dissociative electron capture by gaseous Ru(O2CH)2 to form the Ru(O2CH)⁻ anion and neutral O2CH / PBE0-D3(BJ)//ωB97X-D3(BJ) (remark: not checked against measurements) / minimum energy thermochemically required for the reaction at 0 K 3.30 eV
e + InCl2(OCH2CF3) → OCH2CF3 + InCl2+ + 2e (dissociative ionization, gas phase) / B2GP-PLYP-D3(BJ)//ωB97X-D3(BJ) (remark: not checked against measurements) / minimum energy thermochemically required for the reaction at 0 K 11.29 eV